| Formula | Symmetry | Functional | Result |
|---|---|---|---|
| La3Ga4Ge4 | P2/m | r2SCAN | elastic constant C46 12.9 GPa |
| LaTiNbIr2 | I-4m2 | r2SCAN | worst-axis resistivity scaling figure of merit ρ0 × λ 32.4 ×10⁻¹⁶ Ω m² |
| Na2ZnCoF7 | Imma | r2SCAN+U shifted to the HSE06 gap | refractive index along the a axis at 589 nm 1.53; real part of the refractive index for E ∥ b at 589 nm 1.54; refractive index along the c axis at 589 nm 1.51 |
| Sc2Zr3Si4 | P21/c | r2SCAN | worst-axis resistivity scaling figure of merit ρ0 × λ 28.8 ×10⁻¹⁶ Ω m² |